DFT results

scalar-relativistic r²SCAN predicts that the isolated neutral Cd–Pt diatomic system (lowest electronic state found, interaction energy divided by the bare nuclear Coulomb repulsion) (remark: not checked against measurements; lacks spin-orbit coupling, which matters here) has a screening function (1.8 Å apart) of 0.000230, a screening function (2 Å apart) of 4.96e-05, a screening function (2.2 Å apart) of -2.92e-05 and a screening function (2.4 Å apart) of -5.72e-05.
scalar-relativistic r²SCAN predicts that an isolated pair of neutral He and Sn atoms (lowest electronic state found, the interaction energy over the bare nuclei's repulsion) (remark: not checked against measurements) has a screening function (0.35 Å apart) of 0.147, a screening function (0.4 Å apart) of 0.119, a screening function (0.45 Å apart) of 0.0972, a screening function (0.5 Å apart) of 0.0808, a screening function (0.6 Å apart) of 0.0578 and a screening function (0.7 Å apart) of 0.0424.
scalar-relativistic r²SCAN gives an isolated pair of neutral He and Ge atoms (lowest electronic state found, the interaction energy over the bare nuclei's repulsion) (remark: not checked against measurements) a screening function (0.7 Å apart) of 0.0411, a screening function (0.8 Å apart) of 0.0285, a screening function (0.9 Å apart) of 0.0196, a screening function (1 Å apart) of 0.0135, a screening function (1.1 Å apart) of 0.00941 and a screening function (1.2 Å apart) of 0.00659.
scalar-relativistic r²SCAN gives an isolated pair of neutral Sc and I atoms (lowest electronic state found, the interaction energy over the bare nuclei's repulsion) (remark: not checked against measurements) a screening function (1.2 Å apart) of 0.00631, a screening function (1.3 Å apart) of 0.00470, a screening function (1.4 Å apart) of 0.00349, a screening function (1.5 Å apart) of 0.00254, a screening function (1.6 Å apart) of 0.00180 and a screening function (1.8 Å apart) of 0.000726.
scalar-relativistic r²SCAN predicts that the isolated neutral Ru–Ir diatomic system (lowest electronic state found, interaction energy divided by the bare nuclear Coulomb repulsion) (remark: not checked against measurements) has a screening function (0.4 Å apart) of 0.0629, a screening function (0.45 Å apart) of 0.0491, a screening function (0.5 Å apart) of 0.0386, a screening function (0.6 Å apart) of 0.0251, a screening function (0.7 Å apart) of 0.0168 and a screening function (0.8 Å apart) of 0.0112.
scalar-relativistic r²SCAN gives an isolated pair of neutral Ne and Tl atoms (lowest electronic state found, the interaction energy over the bare nuclei's repulsion) (remark: not checked against measurements; lacks spin-orbit coupling, which matters here) a screening function (2.6 Å apart) of 2.68e-05, a screening function (2.8 Å apart) of 8.3e-06 and a screening function (3 Å apart) of -1.57e-07.
scalar-relativistic r²SCAN predicts that an isolated pair of neutral N and Zr atoms (lowest electronic state found, the interaction energy over the bare nuclei's repulsion) (remark: not checked against measurements) has a screening function (0.15 Å apart) of 0.345, a screening function (0.2 Å apart) of 0.270, a screening function (0.25 Å apart) of 0.217, a screening function (0.3 Å apart) of 0.172, a screening function (0.35 Å apart) of 0.137 and a screening function (0.4 Å apart) of 0.110.
scalar-relativistic r²SCAN gives an isolated pair of neutral Br and Ir atoms (lowest electronic state found, the interaction energy over the bare nuclei's repulsion) (remark: not checked against measurements; lacks spin-orbit coupling, which matters here) a screening function (1.8 Å apart) of 3.48e-05, a screening function (2 Å apart) of -0.000118 and a screening function (2.2 Å apart) of -0.000185.
scalar-relativistic r²SCAN predicts that the isolated neutral S–Hg diatomic system (lowest electronic state found, interaction energy divided by the bare nuclear Coulomb repulsion) (remark: not checked against measurements) has a screening function (0.3 Å apart) of 0.122, a screening function (0.35 Å apart) of 0.0962, a screening function (0.4 Å apart) of 0.0765, a screening function (0.45 Å apart) of 0.0611, a screening function (0.5 Å apart) of 0.0493 and a screening function (0.6 Å apart) of 0.0333.
scalar-relativistic r²SCAN gives the isolated neutral Xe–Ta diatomic system (lowest electronic state found, interaction energy divided by the bare nuclear Coulomb repulsion) (remark: not checked against measurements; lacks spin-orbit coupling, which matters here) a screening function (1.2 Å apart) of 0.00295, a screening function (1.3 Å apart) of 0.00220, a screening function (1.4 Å apart) of 0.00163, a screening function (1.5 Å apart) of 0.00120, a screening function (1.6 Å apart) of 0.000879 and a screening function (1.8 Å apart) of 0.000467.
scalar-relativistic r²SCAN predicts that the isolated neutral Ar–Rb diatomic system (lowest electronic state found, interaction energy divided by the bare nuclear Coulomb repulsion) (remark: not checked against measurements) has a screening function (3 Å apart) of 5.85e-05, a screening function (3.25 Å apart) of 3.06e-05 and a screening function (3.5 Å apart) of 1.81e-05.
scalar-relativistic r²SCAN gives an isolated pair of neutral Rb and Cs atoms (lowest electronic state found, the interaction energy over the bare nuclei's repulsion) (remark: not checked against measurements) a screening function (1.4 Å apart) of 0.00340, a screening function (1.5 Å apart) of 0.00268, a screening function (1.6 Å apart) of 0.00211, a screening function (1.8 Å apart) of 0.00129, a screening function (2 Å apart) of 0.000787 and a screening function (2.2 Å apart) of 0.000479.
scalar-relativistic r²SCAN gives the isolated neutral Be–Rb diatomic system (lowest electronic state found, interaction energy divided by the bare nuclear Coulomb repulsion) (remark: not checked against measurements) a screening function (2.4 Å apart) of 0.000882, a screening function (2.6 Å apart) of 0.000481, a screening function (2.8 Å apart) of 0.000107 and a screening function (3 Å apart) of -0.000224.
scalar-relativistic r²SCAN gives the isolated neutral Fe–Lu diatomic system (lowest electronic state found, interaction energy divided by the bare nuclear Coulomb repulsion) (remark: not checked against measurements) a screening function (1.3 Å apart) of 0.00107, a screening function (1.4 Å apart) of 0.000616, a screening function (1.5 Å apart) of 0.000331, a screening function (1.6 Å apart) of 0.000162, a screening function (1.8 Å apart) of -4.24e-05 and a screening function (2 Å apart) of -0.000104.
scalar-relativistic r²SCAN gives the isolated neutral P–Rb diatomic system (lowest electronic state found, interaction energy divided by the bare nuclear Coulomb repulsion) (remark: not checked against measurements) a screening function (0.2 Å apart) of 0.259, a screening function (0.25 Å apart) of 0.200, a screening function (0.3 Å apart) of 0.156, a screening function (0.35 Å apart) of 0.125, a screening function (0.4 Å apart) of 0.103 and a screening function (0.45 Å apart) of 0.0856.
scalar-relativistic r²SCAN predicts that an isolated pair of neutral Lu and Os atoms (lowest electronic state found, the interaction energy over the bare nuclei's repulsion) (remark: not checked against measurements; lacks spin-orbit coupling, which matters here) has a screening function (1.8 Å apart) of -2.17e-06 and a screening function (2 Å apart) of -8.04e-05.
scalar-relativistic r²SCAN gives the isolated neutral Tc–Ag diatomic system (lowest electronic state found, interaction energy divided by the bare nuclear Coulomb repulsion) (remark: not checked against measurements; r2SCAN's free Tc atom has a configuration that isn't the lowest in CCSD(T)) a screening function (1.8 Å apart) of 0.000351, a screening function (2 Å apart) of 9.18e-05, a screening function (2.2 Å apart) of -4.19e-05 and a screening function (2.4 Å apart) of -0.000103.
scalar-relativistic r²SCAN gives the isolated neutral Sr–Cs diatomic system (lowest electronic state found, interaction energy divided by the bare nuclear Coulomb repulsion) (remark: not checked against measurements) a screening function (1.4 Å apart) of 0.00330, a screening function (1.5 Å apart) of 0.00258, a screening function (1.6 Å apart) of 0.00200, a screening function (1.8 Å apart) of 0.00122, a screening function (2 Å apart) of 0.000762 and a screening function (2.2 Å apart) of 0.000478.
scalar-relativistic r²SCAN predicts that the isolated neutral Na–Cs diatomic system (lowest electronic state found, interaction energy divided by the bare nuclear Coulomb repulsion) (remark: not checked against measurements) has a screening function (3.25 Å apart) of -9.4e-05.
scalar-relativistic r²SCAN predicts that the isolated neutral Al–V diatomic system (lowest electronic state found, interaction energy divided by the bare nuclear Coulomb repulsion) (remark: not checked against measurements) has a screening function (0.15 Å apart) of 0.362, a screening function (0.2 Å apart) of 0.276, a screening function (0.25 Å apart) of 0.218, a screening function (0.3 Å apart) of 0.179, a screening function (0.35 Å apart) of 0.143 and a screening function (0.4 Å apart) of 0.114.
scalar-relativistic r²SCAN gives the isolated neutral O–Ca diatomic system (lowest electronic state found, interaction energy divided by the bare nuclear Coulomb repulsion) (remark: not checked against measurements) a screening function (0.35 Å apart) of 0.156, a screening function (0.4 Å apart) of 0.130, a screening function (0.45 Å apart) of 0.110, a screening function (0.5 Å apart) of 0.0925, a screening function (0.6 Å apart) of 0.0616 and a screening function (0.7 Å apart) of 0.0395.
scalar-relativistic r²SCAN predicts that the isolated neutral Si–Se diatomic system (lowest electronic state found, interaction energy divided by the bare nuclear Coulomb repulsion) (remark: not checked against measurements) has a screening function (1.8 Å apart) of -0.00113 and a screening function (2 Å apart) of -0.00162.
scalar-relativistic r²SCAN predicts that the isolated neutral Al–I diatomic system (lowest electronic state found, interaction energy divided by the bare nuclear Coulomb repulsion) (remark: not checked against measurements) has a screening function (1.2 Å apart) of 0.00694, a screening function (1.3 Å apart) of 0.00521, a screening function (1.4 Å apart) of 0.00382, a screening function (1.5 Å apart) of 0.00269, a screening function (1.6 Å apart) of 0.00178 and a screening function (1.8 Å apart) of 0.000493.
scalar-relativistic r²SCAN predicts that the isolated neutral Se–Xe diatomic system (lowest electronic state found, interaction energy divided by the bare nuclear Coulomb repulsion) (remark: not checked against measurements) has a screening function (0.3 Å apart) of 0.122, a screening function (0.35 Å apart) of 0.0968, a screening function (0.4 Å apart) of 0.0770, a screening function (0.45 Å apart) of 0.0611, a screening function (0.5 Å apart) of 0.0496 and a screening function (0.6 Å apart) of 0.0342.
scalar-relativistic r²SCAN gives the isolated neutral K–V diatomic system (lowest electronic state found, interaction energy divided by the bare nuclear Coulomb repulsion) (remark: not checked against measurements) a screening function (0.5 Å apart) of 0.0711, a screening function (0.6 Å apart) of 0.0504 and a screening function (0.7 Å apart) of 0.0350.
scalar-relativistic r²SCAN predicts that the isolated neutral Cu–Ge diatomic system (lowest electronic state found, interaction energy divided by the bare nuclear Coulomb repulsion) (remark: not checked against measurements) has a screening function (0.6 Å apart) of 0.0361, a screening function (0.7 Å apart) of 0.0244, a screening function (0.8 Å apart) of 0.0166, a screening function (0.9 Å apart) of 0.0111, a screening function (1 Å apart) of 0.00724 and a screening function (1.1 Å apart) of 0.00472.
scalar-relativistic r²SCAN predicts that an isolated pair of neutral Ag and Lu atoms (lowest electronic state found, the interaction energy over the bare nuclei's repulsion) (remark: not checked against measurements) has a screening function (0.9 Å apart) of 0.00711, a screening function (1 Å apart) of 0.00480, a screening function (1.1 Å apart) of 0.00329, a screening function (1.2 Å apart) of 0.00228, a screening function (1.3 Å apart) of 0.00158 and a screening function (1.4 Å apart) of 0.00109.
scalar-relativistic r²SCAN predicts that an isolated pair of neutral Mn and Hf atoms (lowest electronic state found, the interaction energy over the bare nuclei's repulsion) (remark: not checked against measurements) has a screening function (0.7 Å apart) of 0.0175, a screening function (0.8 Å apart) of 0.0111 and a screening function (0.9 Å apart) of 0.00707.
scalar-relativistic r²SCAN gives a pair of neutral Na atoms in vacuum (lowest electronic state found, interaction energy divided by the bare nuclear Coulomb repulsion) (remark: not checked against measurements) a screening function (2.4 Å apart) of -0.000255 and a screening function (2.6 Å apart) of -0.000598.
scalar-relativistic r²SCAN gives the isolated neutral Li–Si diatomic system (lowest electronic state found, interaction energy divided by the bare nuclear Coulomb repulsion) (remark: not checked against measurements) a screening function (2 Å apart) of -0.00504.
scalar-relativistic r²SCAN gives the isolated neutral Ne–Nb diatomic system (lowest electronic state found, interaction energy divided by the bare nuclear Coulomb repulsion) (remark: not checked against measurements) a screening function (1.1 Å apart) of 0.00838, a screening function (1.2 Å apart) of 0.00618, a screening function (1.3 Å apart) of 0.00447, a screening function (1.4 Å apart) of 0.00316, a screening function (1.5 Å apart) of 0.00215 and a screening function (1.6 Å apart) of 0.00144.
scalar-relativistic r²SCAN gives the isolated neutral Ca–I diatomic system (lowest electronic state found, interaction energy divided by the bare nuclear Coulomb repulsion) (remark: not checked against measurements) a screening function (0.25 Å apart) of 0.178, a screening function (0.3 Å apart) of 0.139, a screening function (0.35 Å apart) of 0.109, a screening function (0.4 Å apart) of 0.0877, a screening function (0.45 Å apart) of 0.0719 and a screening function (0.5 Å apart) of 0.0599.